Within DFT-r2SCAN, Fe7 Sn8 (P2/m, no. 10) is found to have an iron 3d density of states at the Fermi energy per eV per iron atom of 0.55, a tin 5s density of states at the Fermi energy per eV per tin atom of 0.051 and a tin 5p density of states at the Fermi energy per eV per tin atom of 0.21.
Mn1 Si1 Sm1 (P4/nmm, no. 129) was studied in DFT-r2SCAN, where its samarium 5d density of states at the Fermi energy per eV per samarium atom equals 0.32, its manganese 3d density of states at the Fermi energy per eV per manganese atom equals 0.32 and its silicon 3p density of states at the Fermi energy per eV per silicon atom equals 0.081.
Within DFT-r2SCAN, Cu7 Mg2 Y3 (R-3m, no. 166) is found to have an yttrium 4d density of states at the Fermi energy per eV per yttrium atom of 1.24 and a copper 3d density of states at the Fermi energy per eV per copper atom of 0.12.
Within DFT-r2SCAN, In2 Pd8 Zn1 (C2/m, no. 12) is found to have a palladium 4d density of states at the Fermi energy per eV per palladium atom of 0.30, a zinc 3d density of states at the Fermi energy per eV per zinc atom of 0.005, an indium 5s density of states at the Fermi energy per eV per indium atom of 0.056 and an indium 5p density of states at the Fermi energy per eV per indium atom of 0.31.
C3 Nb2 Sn3 Y4 (C2/c, no. 15) was studied in DFT-r2SCAN, where its yttrium 4d density of states at the Fermi energy per eV per yttrium atom equals 0.45, its niobium 4d density of states at the Fermi energy per eV per niobium atom equals 0.82, its tin 5s density of states at the Fermi energy per eV per tin atom equals 0.017, its tin 5p density of states at the Fermi energy per eV per tin atom equals 0.19 and its carbon 2p density of states at the Fermi energy per eV per carbon atom equals 0.11.
Ca3 Ni6 Sb5 (Pmmn, no. 59) was studied in DFT-r2SCAN, where its calcium 3d density of states at the Fermi energy per eV per calcium atom equals 0.32, its nickel 3d density of states at the Fermi energy per eV per nickel atom equals 0.72, its antimony 5s density of states at the Fermi energy per eV per antimony atom equals 0.026 and its antimony 5p density of states at the Fermi energy per eV per antimony atom equals 0.45.
Cr1 I6 Rb2 (Fm-3m, no. 225) was studied in r²SCAN+U+rVV10, where its chromium 3d density of states at the Fermi energy per eV per chromium atom equals 0.020 and its iodine 5p density of states at the Fermi energy per eV per iodine atom equals 1.03.
Within r²SCAN+U, Cu3 Ni4 O12 Zr1 (Im-3, no. 204) is found to have a copper 3d density of states at the Fermi energy per eV per copper atom of 0.13, a nickel 3d density of states at the Fermi energy per eV per nickel atom of 0.18, a zirconium 4d density of states at the Fermi energy per eV per zirconium atom of 0.023 and an oxygen 2p density of states at the Fermi energy per eV per oxygen atom of 0.18.
Within DFT-r2SCAN, Gd1 La1 S2 (R-3m, no. 166) is found to have a lanthanum 5d density of states at the Fermi energy per eV per lanthanum atom of 0.84, a lanthanum 4f density of states at the Fermi energy per eV per lanthanum atom of 0.20, a gadolinium 5d density of states at the Fermi energy per eV per gadolinium atom of 0.64, a gadolinium 4f density of states at the Fermi energy per eV per gadolinium atom of 0.17 and a sulfur 3p density of states at the Fermi energy per eV per sulfur atom of 0.064.
Within r²SCAN+rVV10, Cs1 Sb1 Te3 Zn1 (Cmcm, no. 63) is found to have a zinc 3d density of states at the Fermi energy per eV per zinc atom of 0.001, an antimony 5s density of states at the Fermi energy per eV per antimony atom of 0.020, an antimony 5p density of states at the Fermi energy per eV per antimony atom of 0.060, a tellurium 5s density of states at the Fermi energy per eV per tellurium atom of 0.002 and a tellurium 5p density of states at the Fermi energy per eV per tellurium atom of 0.029.
Within DFT-r2SCAN, Pt2ZnAl (P4/mmm) is found to have a platinum 5d density of states at the Fermi energy per eV per platinum atom of 0.18, a zinc 3d density of states at the Fermi energy per eV per zinc atom of 0.006 and an aluminum 3p density of states at the Fermi energy per eV per aluminum atom of 0.22.
Within DFT-r2SCAN, In1 Pu1 (P4/mmm, no. 123) is found to have a plutonium 6d density of states at the Fermi energy per eV per plutonium atom of 0.43, a plutonium 5f density of states at the Fermi energy per eV per plutonium atom of 1.69, an indium 5s density of states at the Fermi energy per eV per indium atom of 0.048 and an indium 5p density of states at the Fermi energy per eV per indium atom of 0.25.
Within DFT-r2SCAN, Ca3 Pd5 Zn6 (Pmmn, no. 59) is found to have a calcium 3d density of states at the Fermi energy per eV per calcium atom of 0.37, a palladium 4d density of states at the Fermi energy per eV per palladium atom of 0.16 and a zinc 3d density of states at the Fermi energy per eV per zinc atom of 0.006.
Within DFT-r2SCAN, Sr3Ca3Ag4 (Amm2) is found to have a strontium 4d density of states at the Fermi energy per eV per strontium atom of 0.79, a calcium 3d density of states at the Fermi energy per eV per calcium atom of 0.73 and a silver 4d density of states at the Fermi energy per eV per silver atom of 0.032.
Within DFT-r2SCAN, Fe3 Ni1 (P4/mmm, no. 123) is found to have an iron 3d density of states at the Fermi energy per eV per iron atom of 0.38 and a nickel 3d density of states at the Fermi energy per eV per nickel atom of 0.68.
Au3Sn2Sb (C2/c) was studied in DFT-r2SCAN, where its gold 5d density of states at the Fermi energy per eV per gold atom equals 0.097, its tin 5s density of states at the Fermi energy per eV per tin atom equals 0.066, its tin 5p density of states at the Fermi energy per eV per tin atom equals 0.53, its antimony 5s density of states at the Fermi energy per eV per antimony atom equals 0.034 and its antimony 5p density of states at the Fermi energy per eV per antimony atom equals 0.50.
Ba3 O9 Sc2 Ta1 (P-3m1, no. 164) was studied in DFT-r2SCAN, where its barium 5d density of states at the Fermi energy per eV per barium atom equals 0.032, its scandium 3d density of states at the Fermi energy per eV per scandium atom equals 0.014, its tantalum 5d density of states at the Fermi energy per eV per tantalum atom equals 0.005 and its oxygen 2p density of states at the Fermi energy per eV per oxygen atom equals 0.47.
Ag1 Ba4 Br1 I2 (P2/m, no. 10) was studied in r²SCAN+rVV10, where its silver 4d density of states at the Fermi energy per eV per silver atom equals 0.040, its barium 5d density of states at the Fermi energy per eV per barium atom equals 0.81, its iodine 5p density of states at the Fermi energy per eV per iodine atom equals 0.050 and its bromine 4p density of states at the Fermi energy per eV per bromine atom equals 0.031.
Ga1 Rh1 Y1 (Pnma, no. 62) was studied in DFT-r2SCAN, where its yttrium 4d density of states at the Fermi energy per eV per yttrium atom equals 0.60, its rhodium 4d density of states at the Fermi energy per eV per rhodium atom equals 0.41, its gallium 4s density of states at the Fermi energy per eV per gallium atom equals 0.036 and its gallium 4p density of states at the Fermi energy per eV per gallium atom equals 0.53.
Within DFT-r2SCAN, Al3 Au4 Ge1 Sr2 (P-4m2, no. 115) is found to have a strontium 4d density of states at the Fermi energy per eV per strontium atom of 0.44, a gold 5d density of states at the Fermi energy per eV per gold atom of 0.087, an aluminum 3p density of states at the Fermi energy per eV per aluminum atom of 0.49, a germanium 4s density of states at the Fermi energy per eV per germanium atom of 0.051 and a germanium 4p density of states at the Fermi energy per eV per germanium atom of 0.27.
Cr2 Na3 Te6 Zr1 (C2/m, no. 12) was studied in r²SCAN+rVV10, where its chromium 3d density of states at the Fermi energy per eV per chromium atom equals 1.09, its zirconium 4d density of states at the Fermi energy per eV per zirconium atom equals 1.03, its tellurium 5s density of states at the Fermi energy per eV per tellurium atom equals 0.029 and its tellurium 5p density of states at the Fermi energy per eV per tellurium atom equals 0.28.
Within DFT-r2SCAN, Au4 Ca1 La1 (I-4m2, no. 119) is found to have a calcium 3d density of states at the Fermi energy per eV per calcium atom of 0.29, a lanthanum 5d density of states at the Fermi energy per eV per lanthanum atom of 0.85, a lanthanum 4f density of states at the Fermi energy per eV per lanthanum atom of 0.079 and a gold 5d density of states at the Fermi energy per eV per gold atom of 0.048.
Fe1 Mn1 Zr6 (Amm2, no. 38) was studied in DFT-r2SCAN, where its zirconium 4d density of states at the Fermi energy per eV per zirconium atom equals 0.85, its manganese 3d density of states at the Fermi energy per eV per manganese atom equals 0.55 and its iron 3d density of states at the Fermi energy per eV per iron atom equals 0.60.
Within r²SCAN+rVV10, Bi2 Pt1 Y6 (P-62m, no. 189) is found to have an yttrium 4d density of states at the Fermi energy per eV per yttrium atom of 0.68, a platinum 5d density of states at the Fermi energy per eV per platinum atom of 0.13, a bismuth 6s density of states at the Fermi energy per eV per bismuth atom of 0.010 and a bismuth 6p density of states at the Fermi energy per eV per bismuth atom of 0.076.